Within DFT-r2SCAN, dicobalt boride (Co₂B) [I4/mcm] (remark: without LO-TO splitting) is found to have a highest zone-center phonon frequency of 529 cm⁻¹.
Within PET-OMat-S (machine-learned potential), Ti₆SnTe₂ [P6̄2m] is found to have a bulk modulus of 110 GPa.
Within optPBE-vdW, MgScCuZn [F4̄3m] is found to have a bulk modulus of 73 GPa.
Ca₂CuO₄ [I4/mmm] was studied in DFT-r2SCAN (remark: without LO-TO splitting), where its highest zone-center phonon frequency equals 674 cm⁻¹.
ZnBe₄SSe₄ [I4̄m2] was studied in DFT-r2SCAN, where its volume equals 18 Å³ per atom.
AlB₂P₃ [P3m1] was studied in DFT-HSE06 (remark: doubtful), where its calculated band gap equals 0.5 eV.
NaLi₂MoF₆ [R3̄] (-1.5% uniaxial strain parallel to [0001]) was studied in DFT (LDA), where its net magnetic moment equals 0.3 μB per atom.
cubic perovskite PbMoO3 [Pm-3m] was studied in DFT-PBEsol, where its density of states within about 0.4 eV of the Fermi level equals 0.452 states/eV per atom and its highest zone-centre vibration of the computed cell equals 679.5 cm⁻¹.
CaTiNi2 [P4/mmm] was studied in PBEsol+DMFT, where its largest lasting moment of a d shell in the paramagnet equals 0.133 μB, its largest instantaneous moment of a d shell equals 1.649 μB and its mass enhancement of the quasiparticles equals 1.222.
Sn₂PtS₃Se₃ [Cm] (ε_biax = +1% in the (001) plane) was studied in r²SCAN+rVV10, where its calculated smallest direct gap equals 1.417 eV.
Within DFT-r2SCAN, Ti5Mo [Cmmm] (on the lattice of V5Mo) is found to have a density of states within about 0.2 eV of the Fermi level of 1.303 states/eV per atom.
Within DFT-r2SCAN, beta-molybdenum monoboride [Cmcm] (ε_biax = -1.6% in the (001) plane) is found to have a lowest optical phonon at the zone centre (negative if imaginary) of 221.3 cm⁻¹.
TaNb₂Au₆ [R3̄m] was studied in DFT-HSE06, where its longitudinal speed of sound in a polycrystal equals 4.223 km/s, its transverse speed of sound in a polycrystal equals 2.102 km/s and its elastic Debye temperature equals 272.7 K.
YMn₂Ga₂C [P4/mmm] (-2% uniaxial strain parallel to [100]) was studied in DFT-HSE06, where its calculated band gap equals 0.0 eV.
GaBrI2 [C2/m] (at 3 GPa) was studied in HSE06+D3, where its calculated smallest direct gap equals 3.321 eV.
Within DFT (LDA), Mg2GaSi [Amm2] (-0.75% uniaxial strain along [100]) is found to have a volume of 18 Å³ per atom.
Zr₂Hf₂CoIrSi₄ [C222] was studied in DFT-PBEsol, where its volume equals 17 Å³ per atom.
ScSbO₄ [Cmmm] (in the ScBiO₄ lattice) was studied in DFT (LDA), where its calculated band gap equals 0.6 eV.
Within DFT-PBEsol, Co4Al3Ge [P4/mmm] is found to have an elastic constant C13 of 153.7 GPa, an elastic constant C33 of 258.3 GPa, an elastic constant C44 of 118.7 GPa, a largest spin moment on one atom of 0.538 μB, a Poisson's ratio (Hill average) of 0.295 and a longitudinal speed of sound in a polycrystal of 6.637 km/s.
CaCdOSe [P6₃mc] was studied in DFT-r2SCAN, where its calculated smallest direct gap equals 1.630 eV.
Cu2HgSnSe2Te2 [Fmm2] (+0.5% uniaxial strain along [010]) was studied in optB88-vdW, where its volume equals 29 Å³ per atom.
Ca₂HgNBi [P4/mmm] was studied in DFT-r2SCAN, where its lowest optical phonon at the zone centre (negative if imaginary) equals 38.50 cm⁻¹.
Within DFT-PBEsol, Ba₂PbV₆O₁₈ [C222] (remark: doubtful) is found to have a hole mass (harmonic mean over directions) of 3.664 m_e.
Within rVV10, BiSb₃S₄F₄ [Pm] is found to have a mean electron effective mass of 0.48 electron masses.